First-principles data

| compound | system | theory | remark | activation barrier relative to the adsorbed reactant [eV] |
|---|---|---|---|---|
| SiCl₂CH₃* fragmentation step giving CH₃* + SiCl₂* on an W(110) slab | - | RPBE//rev-vdW-DF2 | only an estimate, as no saddle converged; further bonds break past the saddle | 1.02 |
| reaction (Cp)* → cyclo[CCHCHCHCH]* + H* on Si-terminated NiSi2(111) precovered with 7.8 O per nm² | 1.15 nm² cell | rev-vdW-DF2 | this method missed its lab check on clean surfaces' barriers; the surface itself rearranges; the layer rearranges into a lower form than its reference; the layer has a lower arrangement that the search missed; counts from the reactant's rearranged layer; the search may have missed a lower arrangement of the layer; may include a further rebuilding of the surface | 1.57 |
| reaction Rh(C2H4)2(Cp)* → Rh(C2H4)2* + (Cp)* on Rh(100) | - | RPBE//rev-vdW-DF2 | an adsorbate's ring lies on the surface, and has nearly left its metal; the barrier may be too low, as DFT didn't follow the whole path | 0.06 |
| reaction cyclo[CH(Si)CHCHCHCH]* → (Cp)* + Si* on Ni/Si-terminated NiSi(010) (axes b < a < c) | - | RPBE//rev-vdW-DF2 | - | 0.39 |